DFT results

Compound; Symmetry; System; Method; Remark; Result
Co3Fe2Ni3; Pmmm, no. 47; [100] axis strained uniaxially by +1.2%; MEAM (force field); -; "E_strained − E_unstrained 0.928 meV per atom; uniaxial stress (tension positive) 2.218 GPa"
MgO3Zn2; Imm2, no. 44; under biaxial strain of +2% in the (001) plane; PBE; -; "E_strained − E_unstrained 2.859 meV per atom; average in-plane stress (σxx + σyy)/2 (tensile > 0) 1.836 GPa"
PTa; I41md, no. 109; ε = -2.4% along [100], all other strain components zero; rSCAN; -; "E_strained − E_unstrained 11.25 meV per atom; uniaxial stress (tension positive) -9.762 GPa"
Al4S2SeTe; P3m1, no. 156; under biaxial strain of +1.5% in the (0001) plane; PBE+D3(BJ); -; "E_strained − E_unstrained 3.669 meV per atom; average in-plane stress (σxx + σyy)/2 (tensile > 0) 1.614 GPa"
NaNO2; Imm2; -0.8% uniaxial strain along [010]; PBE; -; "E_strained − E_unstrained 0.148 meV per atom; uniaxial stress (tension positive) -0.415 GPa"
AlBNAs; R3m; -2.25% biaxial strain in the (0001) plane, other dimensions held; CHGNet 0.3.0 (machine-learned potential); -; "E_strained − E_unstrained 8.650 meV per atom; average in-plane stress (σxx + σyy)/2 (tensile > 0) -5.014 GPa"
Bi3SbSe3Te3; R3m, no. 160; [11-20], [1-100] shear strain component = +3%; GFN1-xTB (tight binding); -; "E_strained − E_unstrained 1.744 meV per atom; shear stress component 0.666 GPa"
Bi2Te2Se; -; sheet, +0.8% biaxial strain in its plane; PET-MAD-S 1.6 (machine-learned potential); -; "E_strained − E_unstrained 0.827 meV per atom; average in-plane stress (tensile positive) 0.501 N/m"
beta′-MoO3; -; under biaxial strain of +0.5% in the (001) plane; MACE-MPA-0 (machine-learned potential); doubtful; "E_strained − E_unstrained 0.110 meV per atom; average in-plane stress (σxx + σyy)/2 (tensile > 0) 0.257 GPa"
As4CsFe4Rb; Cmmm, no. 65; under biaxial strain of -2.4% in the (100) plane; PET-OMat-S (machine-learned potential); -; "E_strained − E_unstrained 6.382 meV per atom; average in-plane stress (σxx + σyy)/2 (tensile > 0) -2.101 GPa"
Pb6SeS5; C2/m; +0.75% biaxial strain in the (010) plane; PET-OMat-S (machine-learned potential); -; "E_strained − E_unstrained 0.851 meV per atom; average in-plane stress (σxx + σyy)/2 (tensile > 0) 0.649 GPa"
MoS8SnW2; P3m1, no. 156; [11-20] axis strained uniaxially by -2%; GFN1-xTB (tight binding); doubtful: it relaxed to a cell whose proportions differ from the given one's by over 8%; "E_strained − E_unstrained 4.019 meV per atom; uniaxial stress (tension positive) -3.871 GPa"